Calculated properties

Calculations on monoclinic AuAg (Pm) with LDA (VWN) yield a density of electronic states g(E) within roughly 0.2 eV on either side of the Fermi level of 0.259 states/eV per atom.